## ordered In0.4Ga0.6As0.8Sb0.2 (space group R3m, #160), -1% biaxial strain in the (0001) plane
PET-OMAD-S (machine-learned potential) results
minimum optical phonon frequency ω_min at the Γ point (imaginary modes negative): 29.87 cm-1

## MoN2 (space group P63/mmc, #194), at 10 GPa
r2SCAN meta-GGA results
minimum optical phonon frequency ω_min at the Γ point (imaginary modes negative): 160.2 cm-1
orientation-averaged phonon thermal conductivity at 300 K: 144.8 W m⁻¹ K⁻¹
300 K lattice thermal conductivity (LTC) transverse to the c axis: 136.8 W m⁻¹ K⁻¹
lattice thermal conductivity κL along c at 300 K: 160.8 W m⁻¹ K⁻¹
isotopically pure lattice thermal conductivity κ_pure at 300 K, averaged over x, y and z: 212.0 W m⁻¹ K⁻¹